First-principles data

Crystal & Space group & Method & Remark & Theoretical electronic band gap [eV] \\
\hline
strontium vanadium antimonide (Sr$_3$VSb$_3$) & No. 64 & HSE & - & 0.44 \\
NaSrTiRuO$_6$ & No. 216 & r²SCAN & - & 0.00 \\
LaTi4Pd2 & Cmmm & r²SCAN & - & 0.00 \\
BaTa5Ni3 & P4/nmm & r²SCAN & - & 0.00 \\
LiZn3PN4 & P-43m & HSE & - & 2.97 \\
rubidium copper palladium sulfide (Rb$_2$CuPd$_2$S$_4$) & No. 63 & HSE & - & 1.37 \\
magnesium antimonide (MgSb$_5$) & No. 164 & r2SCAN+rVV10 & - & 0.00 \\
HoCCl$_6$ & No. 2 & r2SCAN+rVV10 & 4f levels left out & 4.11 \\
La$_4$CuMn$_3$P$_3$O$_4$Te & No. 129 & HSE & - & 1.28 \\
Sr$_{12}$Co$_4$MnGa$_6$RhAs$_6$O$_{18}$ & No. 21 & GGA-PBEsol & - & 0.00 \\
Al$_2$CO$_5$ & No. 3 & r2SCAN+rVV10 & - & 5.42 \\
tin sulfide (SnS$_6$) & No. 2 & HSE & - & 1.62 \\